DFT results

- fluorine interstitial defect in amorphous In-Ga-Zn oxide of metal composition In:Ga:Zn = 1:1:2, charge -1, as a fluoride ion, with F bonded to Zn at 2.18 Å, Zn at 2.19 Å, In at 2.35 Å, Zn at 2.37 Å: r²SCAN (remark: a learned potential made the glass) highest harmonic wavenumber of the defect's atoms, with the host held 297 cm-1, Bader charge of that F -0.81 e
- interstitial F in amorphous Ga-Zn oxide (Ga:Zn = 2:1), charge -1, as a fluoride ion, with F bonded to Ga at 2.05 Å, Zn at 2.05 Å: r²SCAN (remark: a learned potential made the glass) highest harmonic wavenumber of the defect's atoms, with the host held 342 cm-1, Bader charge of that F -0.81 e
- chlorine interstitial (Cl_i) in amorphous In-Zn oxide with In:Zn = 1:2, charge -1, as a chloride ion, with Cl bonded to Zn at 2.34 Å, Zn at 2.40 Å, Zn at 2.45 Å, In at 2.94 Å: r²SCAN (remark: a learned potential made the glass; a lower form exists) highest harmonic wavenumber of the defect's atoms, with the host held 250 cm-1, Bader charge of that Cl -0.64 e
- F_O defect in a-In-Ga-Zn-O with a cation ratio of In:Ga:Zn = 2:2:1, charge state +1, fluoride ion, F–In bond lengths 2.17, 2.26 and 2.27 Å: r²SCAN (remark: a learned potential made the glass) highest harmonic wavenumber of the defect's atoms, with the host held 383 cm-1, Bader charge of that F -0.79 e